Computed values

tetragonal Zr<sub>5</sub>Zn (space group P4/mmm, tetragonal) by r2SCAN => computed band gap E<sub>g</sub> 0.00 eV
trigonal Mg<sub>3</sub>Pb<sub>3</sub>Se<sub>5</sub>Te (space group P3m1, trigonal), with the lattice vectors of Mg<sub>3</sub>Cd<sub>3</sub>Se<sub>5</sub>Te by PBEsol0 => computed band gap E<sub>g</sub> 1.81 eV
trigonal HfMo<sub>2</sub>S<sub>8</sub> (space group P-3m1, trigonal) by HSE06+D3(BJ) => computed band gap E<sub>g</sub> 1.13 eV
1T-VSeS by r2SCAN+rVV10+SOC => computed band gap E<sub>g</sub> 0.00 eV
TiMo2S2Se4 (space group P3m1), -1% uniaxial strain along [1-100] by HSE06+D3(BJ) => computed band gap E<sub>g</sub> 0.00 eV
Sc3Nb3Rh4In6 (space group Amm2) by revTPSS => computed band gap E<sub>g</sub> 0.00 eV
rhombohedral NaZn<sub>4</sub>As<sub>3</sub> (space group R-3m, rhombohedral), +1.6% strain along [11-20], no Poisson relaxation by r2SCAN => computed band gap E<sub>g</sub> 0.29 eV
w-aluminium nitride, shear strain of +3% between the [1-100] and [11-20] directions by HSEsol => computed band gap E<sub>g</sub> 5.57 eV [experiment: unstrained AlN (P63mc): band gap = 6.0 eV (direct)]
tetragonal Pb<sub>2</sub>ZnSnTe<sub>4</sub> (space group P4/mmm, tetragonal) by PBEsol => computed band gap E<sub>g</sub> 0.00 eV
tetragonal Lu<sub>2</sub>ScInN (space group P4/mmm, tetragonal) by BEEF-vdW => computed band gap E<sub>g</sub> 0.00 eV
tetragonal AgMnZnAsTe<sub>4</sub> (space group I-4, tetragonal), with the lattice vectors of AgLiMnAsTe<sub>4</sub> by HSE06 => computed band gap E<sub>g</sub> 0.93 eV
orthorhombic scandium sesquisulfide (space group Fddd, orthorhombic), ε_[001] = -0.8%, uniaxial by LC-ωPBE => computed band gap E<sub>g</sub> 6.63 eV [experiment: unstrained Sc2S3 (Fddd): band gap = 2.8 eV]
tetragonal Nb<sub>3</sub>Zn<sub>2</sub> (space group I4/mmm, tetragonal) by r2SCAN+SOC => computed band gap E<sub>g</sub> 0.00 eV
monoclinic BaCa<sub>2</sub>Ag<sub>3</sub>O<sub>6</sub> (space group C2/m, monoclinic), with the lattice vectors of BaSr<sub>2</sub>Ag<sub>3</sub>O<sub>6</sub> by r2SCAN => computed band gap E<sub>g</sub> 0.00 eV
trigonal W<sub>2</sub>TiS<sub>2</sub>Se<sub>4</sub> (space group P3m1, trigonal) by r2SCAN+D3(BJ) => computed band gap E<sub>g</sub> 0.00 eV
TiSn2S6 (space group P-31m) by HSEsol => computed band gap E<sub>g</sub> 0.88 eV